DFT (r2SCAN) run on SrCaAu2 [Amm2] finished: mean Bader charge (Sr) = 1.36 e, mean Bader charge (Ca) = 1.40 e, mean Bader charge (Au) = -1.38 e
r2SCAN+rVV10 run on triclinic MnPS4 [P-1, No. 2] finished: mean Bader charge (Mn) = 1.32 e, mean Bader charge (P) = 1.55 e, mean Bader charge (S) = -0.72 e